Computed values

clean GaN(10-10), O atom (bonded to H and C, and to Ga of the surface) of intact adsorbed MeOH, coverage = 1.01/nm2 by r²SCAN+rVV10 (remark: at best metastable, as a reacted form is lower) => bond length O-H 0.97 Å, bond length O-C 1.45 Å, bond length O-Ga (to the surface) 2.04 Å, height above the adsorbate-free surface's top heavy atom 1.9 Å